| compound | space group | system | functional | DOS within ~0.4 eV of E_F [states/eV per atom] |
|---|---|---|---|---|
| B2 VRu | - | Pb on the vanadium site, 1/16 substitution | HSE03 | 1.011 |
| Ca3ZnAl3Sn2 | P31m | - | PBEsol | 0.339 |
| trigonal La₂Au₃Zn₆ | #157 | neutral Au-on-La antisite, cell size N_atoms = 33 | HSE06 | 0.422 |
| rhombohedral Ba₆IrPtAu₂ | #146 | neutral native Pt interstitial, cell size N_atoms = 30 | PBEsol | 0.579 |